Calculated properties

## KO3I (P21/m, monoclinic)
DFT-PBEsol results
mean I-site bond distance (CN = 3): 1.826 angstrom

## CaO6I2 (C2/c, monoclinic)
DFT (r2SCAN) results
mean I-site bond distance (CN = 3): 1.826 angstrom